Simulation summary

With HSE06, we obtain for interstitial As in WO3 (space group P21/c) (remark: this charge state isn't settled) a distance from the As atom to its nearest neighbour, O (charge +5) of 1.82 Å.
With HSE06, we obtain for an As_O center in orthorhombic lead zirconate (on the 4e site with 2 Zr + 2 Pb neighbours at a mean 2.33 Å) (remark: this charge state isn't settled) a distance from the As atom to its nearest neighbour, O (charge +7) of 1.75 Å, a displacement of the As atom from the lattice site (charge +7) of 1.77 Å, a distance from the As atom to its nearest neighbour, O (charge +5) of 1.73 Å, a displacement of the As atom from the lattice site (charge +5) of 1.61 Å, a distance from the As atom to its nearest neighbour, O (charge +4) of 1.78 Å and a displacement of the As atom from the lattice site (charge +4) of 2.01 Å.
With DD-RSH-CAM, we obtain for an As_O center in C-type dysprosium oxide a distance from the As atom to its nearest neighbour, O (charge +7) of 1.70 Å and a displacement of the As atom from the lattice site (charge +7) of 2.25 Å.